First-principles data

According to transition-state theory on r²SCAN+rVV10, the reaction AsH3(g) + H* → AsH2* + H2(g) (exchange with a surface group; the two bonds swap partners) at a surface Ge atom on Ge(001)-2x1:H (cell cross-section 2.56 nm² parallel to the surface) (remark: not checked against measurements) has a lg(r/s⁻¹) per free surface site, gas → TS, 1 Torr, 300 °C of -11.5, a lg(r/s⁻¹) per free surface site, gas → TS, 1 Torr, 400 °C of -9.3, a lg(r/s⁻¹) per free surface site, gas → TS, 1 Torr, 500 °C of -7.7 and a log10 of the surface reaction rate constant in s⁻¹, starting from the adsorbed state, at 300 °C of -3.4.